Calculated properties

r²SCAN run on AuAl [P21/m], N at a vacancy of Au near Au on Al's site, replacing one 2e Al atom whose nearest neighbor is Au at 2.59 Å, cell with β = 92° (remark: may depend on the cell's size; probably only metastable against splitting into two defects) finished: distance from the N defect atom to the nearest Au site of the perfect lattice = 1.70 Å